Computed values

Formula  Space group  System  Functional  Remark  Result
Ge2NiPd  No. 26  (010)-oriented surface, film 12.0 angstroms in thickness  PBEsol  -  mean density of states in a window of roughly ±0.2 eV centred on E_F 0.457 states/eV per atom
Al3InP2Sb2  No. 8  (010)-oriented surface, film 8.4 angstroms in thickness  HSEsol  -  computed minimum vertical band gap 1.917 eV
delta-AuSn  No. 194  (10-10)-oriented surface, film 15.0 angstroms in thickness  PBE  -  electron work function 3.99 eV
NiRu  No. 166  -  PBE  -  mean density of states in a window of roughly ±0.4 eV centred on E_F 1.481 states/eV per atom
Ge2Si2TaW  -  film, in (100) orientation,, thickness ≈ 8 Å, indices referred to the ordered cell, Pt substituted for the outermost Ge  PBE  -  mean density of states in a window of roughly ±0.2 eV centred on E_F 0.667 states/eV per atom
WN  P63mc  -  PBEsol  -  mean density of states in a window of roughly ±0.4 eV centred on E_F 0.658 states/eV per atom
Al3GaN4  No. 156  neutral gallium interstitial, referenced to the elemental phases, 32 atoms per supercell, biaxial ε_∥ = +3% in (0001)  PET-OMat-S (machine-learned potential)  -  formation enthalpy 7.87 eV
chalcopyrite magnesium silicon arsenide  -  arsenic-site phosphorus, substituted fraction x = 1/16  r2SCAN  -  ΔE_sub -0.17 eV
CHfN2Zr2  No. 44  -  PBE  -  length of lattice vector a 3.264 Å; unit-cell edge length b 4.608 Å; unit-cell edge length c 9.810 Å; theoretical density 9.024 g/cc; mean nearest-neighbour distance 2.294 Å; closest atom–atom distance 2.275 Å
SiTiY  No. 129  -  PBE  -  mean density of states in a window of roughly ±0.2 eV centred on E_F 0.945 states/eV per atom; spin polarization near E_F -10.06 %; highest spin moment of any atom 0.238 μB
FeSi-type ruthenium monosilicide  -  (001)-oriented surface, film 9.3 angstroms in thickness  r2SCAN  -  E_surf 2.30 J m⁻²
MoN2Ta  No. 164  (10-10)-oriented surface, film 10.0 angstroms in thickness  PBE  -  mean nearest-neighbour distance 2.146 Å; geometric slab thickness excluding atomic radii 8.800 Å; closest atom–atom distance 2.097 Å
sodium bismuth fluoride  No. 166  -  PBE  doubtful  direction-averaged hole mass m_h (harmonic mean) 3.528 m₀
GaInS2  No. 160  isolated sheet, 4 layers thick  r2SCAN+rVV10  doubtful  ionization potential (IP) 6.57 eV
hafnium silicon selenide  No. 129  (100)-oriented surface, film 5.4 angstroms in thickness  LDA  doubtful: it includes the strain energy of another functional's geometry  E_surf 1.97 J m⁻²
Hf2O8SiSn  No. 119  -  r2SCAN  -  highest Γ-point phonon frequency of the simulation cell 958.0 cm-1; E_mix (ref. HfSiO4 and HfSnO4, both I41/amd) 35.45 meV atom⁻¹